HSE predicts that orthorhombic KNaPdTe2 in Cmc21, No. 36 has a calculated band gap of 1.34 eV.
r2SCAN+rVV10 gives the 119Sn Mössbauer spectrum of C4H14O6P2Sn in P21/c an isomer shift against CaSnO3 or SnO2 (Sn) of 1.31 mm/s, a quadrupole splitting (Sn) of 4.81 mm/s, a field gradient Vzz (Sn) of -58.0 ×10²¹ V/m² and a field gradient's asymmetry (Sn) of 0.03.
r2SCAN+rVV10 shifted to the HSE06 gap gives C12H11CdN9O3 in C2 a refractive index at long wavelengths of 1.73, an electronic permittivity of 2.98, a refractive index at 589 nm of 1.77, a birefringence at long wavelengths of 0.346, a birefringence at 589 nm of 0.387 and a Abbe number of 25.
r2SCAN+rVV10 gives monoclinic La6RhSe5 in C2/m, No. 12 an interband ε2 (3 eV) of 6.3 and an interband ε2 (5 eV) of 7.5.